[r²SCAN+rVV10] clean Si(001)-(2×1) apart from the reaction site, reaction BH2* → BH* + H* (decomposition of an adsorbed fragment; the group's H moves to a surface Si atom that is three or more bonds from its site, and its B atom bonds to a surface Si atom that is two bonds from its site) at the two atoms of one dimer (Si-BH2 and Si-H), surface cell area 2.36 nm² (remark: a bare dimer is flat rather than buckled in some state; the surface rearranged as it relaxed): ΔE_ZPE of the reaction = 0.01 eV
[r²SCAN+rVV10] bare Ge(001)-2×1 surface, reaction GeH2(g) → GeH2* (addition to dangling bonds; the Ge atom bridges the two sites) at the two atoms of one dimer (bare Ge and bare Ge), surface cell area 2.56 nm²: zero-point energy correction to the reaction energy from the separated reactants to the product = 0.13 eV
[r²SCAN+rVV10] H-covered Ge(001)-2×1, with its top layer of Si, reaction H* + H* → H2(g) (recombinative desorption; both atoms leave one Si atom) with both atoms from the first of two neighbouring top atoms that aren't dimerised (SiH-H and SiH-H), surface cell area 2.56 nm²: ZPE contribution to the reaction energy, taken to the separated products = -0.15 eV
[r²SCAN+rVV10] W(110) at a terrace loading of 0.9 Br/nm², etch step *WBr + *Br → WBr2(g) (the W is an adatom, and takes Br from the terrace), surface unit cell of 1.13 nm² (remark: the initial surface has a lower form; the open-shell product is less sure): ΔE_ZPE for the reaction to the separated products = -0.04 eV
[r²SCAN+rVV10] hydroxylated monoclinic ZrO2(001), with 7.5 bridging OH per nm², reaction O-H* + O-Hf(NMe2)3* → (O)2Hf(NMe2)2* + HNMe2 (later ligand exchange; following O-H* + Hf(NMe2)4 → O-Hf(NMe2)3* + HNMe2; the grafted Hf is bonded to two O and one OH of the surface), 1.07 nm² cell (remark: other bonds change too): ZPE contribution to the reaction energy, taken to the separated products = 0.03 eV
[r²SCAN+rVV10] AlN(101̄0) at zero adsorbate coverage, etch step *AlCl2 + Cl2(g) → *AlCl2-Cl + Cl (on 1 Al and 1 N) (Cl2 splitting its Cl-Cl bond; once the site has reacted with 2 Cl2), surface unit cell of 0.93 nm² (remark: other bonds change too; the product is barely a minimum; the product isn't quite the equation's): zero-point energy correction to the reaction energy, from separated reactants to product = 0.02 eV
[r²SCAN+rVV10] amorphous HfO2, reaction Hf-O + HBr → Hf-Br + H-O of one molecule with one Hf-O bond, at one 2.21 Å bond picked as typical, with the attacked Hf bonded to 6 O, and the leaving O to 4 Hf at angles of 92°, 97° and 121° to the bond (remark: a learned potential made the glass; other bonds change too; the molecule falls apart with no barrier; includes a lasting rearrangement of the glass): ΔZPE of reaction (vs. free molecule + bare glass) = 0.19 eV
[r²SCAN+rVV10] amorphous Si₃N₄ surface terminated with 4.3 NH₂ and 4.3 NH per nm², etch step (*N)2SiF2 + HCl(g) → (*N)SiClF2 + *NH (HCl breaking the Si-N back bond; once the site has reacted with 1 HF), fourfold-coordinated Si, initially 1.59/1.61 Å from its F neighbors and 1.73/1.75 Å from its N neighbors, 1.73 Å bond dissociates, 1.16 nm² simulation cell (remark: its edge-sharing tetrahedra may be unusually reactive; one patch of a glass that a learned potential made; one site of one small amorphous model; the surface is metastable, as it has a lower form): ZPE correction to the reaction energy (separated reactants → product) = 0.16 eV
[r²SCAN+rVV10] SiO₂(101) surface (α-cristobalite) bearing 4.9 OH/nm² as single silanols, reaction O-H* + Mo(NMe2)4 → O-Mo(NMe2)3* + HNMe2 (first ligand exchange), surface cell area 1.63 nm² (remark: a structure isn't fully relaxed): ZPE correction to the reaction energy, separated reactants → separated products = 0.01 eV
[r²SCAN+rVV10] Si₅₂N₅₆H₁₆ model of Si-rich a-SiN:H with 13% hydrogen content, reaction Si-N + H2 → Si-H + H-N of one molecule with one Si-N bond, representative scissile bond of 1.71 Å, attacked Si center 4-fold coordinated by N, departing N 3-fold by Si, angled 105° and 117° from that bond (remark: the glass is a bond-switching model; the attacked bond doesn't fully break): ΔZPE of reaction (vs. free molecule + bare glass) = 0.28 eV
[r²SCAN+rVV10] Rh(111) at a terrace loading of 6.0 Cl/nm², etch step *RhCl + *Cl → RhCl2(g) (the Rh is an adatom, and takes Cl from the terrace), surface unit cell of 0.99 nm² (remark: another form of the site takes a further ligand with no barrier; other bonds change too; r2SCAN+rVV10's magnetism here may be an artefact; the open-shell product is less sure): ΔE_ZPE for the reaction to the separated products = -0.02 eV
[r²SCAN+rVV10] H-terminated Si(001)-(2×1) with one subsurface P atom directly below the reaction site, reaction SiCl2(g) + H* → SiHCl2* (insertion in a surface bond) at a surface Si atom, surface cell area 2.36 nm² (remark: other bonds change too): zero-point energy correction to the reaction energy from the separated reactants to the product = 0.07 eV
[r²SCAN+rVV10] GaN(10-10), with one NH2 on each top Ga and one H on each top N, reaction N-GaMe2* + H → N-GaMe* + CH4 (ligand's removal by a hydrogen atom; following N-H* + GaMe3 → N-GaMe2* + CH4; the grafted Ga is bonded to one N and one NH2 of the surface), 0.99 nm² cell: ZPE correction to the reaction energy, separated reactants → separated products = 0.22 eV